DFT-r2SCAN predicts that Si on B's site next to interstitial H in cubic BAs in F-43m (charge 0) (remark: such values missed their lab check; one k-point can split like atoms by about 0.3 eV) has an initial-state As 3d binding-energy shift from the perfect crystal (mean over 3 atoms 2.3 Å from the defect's centre) of -0.13 eV, an initial-state As 3d binding-energy shift from the perfect crystal (mean over 3 atoms 3.1 Å from the defect's centre) of 0.00 eV, an initial-state As 3d binding-energy shift from the perfect crystal (one atom 3.2 Å from the defect's centre) of -0.26 eV, an initial-state As 3d binding-energy shift from the perfect crystal (one atom 3.9 Å from the defect's centre) of 0.06 eV and an initial-state As 3d binding-energy shift from the perfect crystal (mean over 3 atoms 4.6 Å from the defect's centre) of -0.07 eV.
DFT-r2SCAN predicts that the Ga(As)–Va(As) complex in zinc-blende GaAs in F-43m (in the q = -1 charge state) (remark: such values missed their lab check; one k-point can split like atoms by about 0.3 eV) has an initial-state As 3d binding-energy shift from the perfect crystal (one atom 3.3 Å from the defect's centre) of -0.27 eV, an initial-state As 3d binding-energy shift from the perfect crystal (one atom 3.5 Å from the defect's centre) of -0.13 eV, an initial-state As 3d binding-energy shift from the perfect crystal (one atom 4.4 Å from the defect's centre) of -0.23 eV, an initial-state As 3d binding-energy shift from the perfect crystal (one atom 4.5 Å from the defect's centre) of -0.36 eV, an initial-state As 3d binding-energy shift from the perfect crystal (one atom 5.1 Å from the defect's centre) of -0.09 eV and an initial-state As 3d binding-energy shift from the perfect crystal (one atom 5.2 Å from the defect's centre) of -0.17 eV.